Calculated properties

compound, symmetry, case, method, result
Ir₂TiZrCa, "I-4m2, no. 119", Ir-193 Moessbauer spectrometry, r2SCAN, δ(Ir) relative to metallic Ir 2.82 mm/s
PtBaF₆, "R-3, no. 148", -, r2SCAN, C15 -1.2 GPa
GaAuZr, "F-43m, no. 216", -, r2SCAN shifted to the HSE06 gap, 589 nm absorption coefficient due to k-conserving transitions 36 per μm; ideal solar cell efficiency for a 0.5 μm thick absorber with direct absorption only 26.7 %
ZnCoSr, "Imma, no. 74", -, r2SCAN, d_NN(Co–Co) 2.64 angstrom; minimum Co–Zn interatomic distance 2.79 angstrom; minimum Sr–Zn interatomic distance 3.15 angstrom
Ni₃Ta, "Pmmn, no. 59", -, r2SCAN, calculated band-gap energy (incl. SOC) 0.00 eV
C₉H₆IN, "P2₁/c, no. 14", -, r2SCAN+rVV10, number of 5p electrons per iodine atom in filled states 4.9; VBM-referenced center of mass of the occupied I 5p partial DOS -1.79 eV
Cs₂H₂P₂O₇, "C2/c, no. 15", -, r2SCAN + SOC, valence-band spin splitting 0.00 meV; linear spin-splitting coefficient for holes 0.00 eV Å; conduction-band spin splitting Δ_c 0.00 meV; k-linear conduction-band spin-splitting coefficient 0.00 eV Å
NiMnScP₂, "I-4m2, no. 119", -, r2SCAN, magnetic moment per atom 0.00 μB/atom
Ga₃PdLa, "I4mm, no. 107", -, r2SCAN, ε_2 at 3 eV excluding the intraband (Drude) term 13; ε_2 at 5 eV excluding the intraband (Drude) term 8.0
Cu₃IrNi₄, "P2/c, no. 13", -, r2SCAN, magnitude of m_s(Ir) with SOC 0.42 μ_B; total spin magnetization with SOC 2.94 μB per formula unit
Pt₄PdSr₂Sb₃, "P-4m2, no. 115", -, r2SCAN, volume per atom 22.4 Å³/atom
K3YU2S6, C2/m, -, r2SCAN+rVV10, average K Bader charge 0.80 e; average Y Bader charge 2.00 e; average U Bader charge 1.93 e; average S Bader charge -1.38 e
AgPt₂Mg, "I4/mmm, no. 139", -, r2SCAN, Mg-site V_zz -0.96 ×10²¹ V/m²; Mg-site field-gradient asymmetry parameter 0.00; absolute value of eQV_zz/h at the magnesium nucleus 4.60 MHz; highest Mg NQR frequency 1.38 MHz; Ag-site V_zz -7.28 ×10²¹ V/m²; Ag-site field-gradient asymmetry parameter 0.00
SrDyF5, C2/c, -, r2SCAN, hole effective mass at 21° from the a axis 2.4 m_e; effective hole mass 14° away from the [101] direction 5.7 m_e; effective mass of holes in the b direction 10 m_e
Ce₂La₂O₇, "Fd-3m, no. 227", -, r2SCAN + SOC, valence-band spin splitting 0.00 meV; linear spin-splitting coefficient for holes 0.00 eV Å; conduction-band spin splitting Δ_c 0.00 meV; k-linear conduction-band spin-splitting coefficient 0.00 eV Å
CoWB, "P2₁/m, no. 11", -, r2SCAN, Fermi-level DOS projected onto W 5d orbitals (per eV per W atom) 0.53; Fermi-level DOS projected onto Co 3d orbitals (per eV per Co atom) 0.69; Fermi-level DOS projected onto B 2p orbitals (per eV per B atom) 0.093